Simulation summary

* Ti4RhPd (space group P4/mmm), neutral Rh vacancy, 54-atom cell, from the pure elements: HSE06 (remark: doubtful: it includes the strain energy of another functional's geometry) defect formation energy 3.23 eV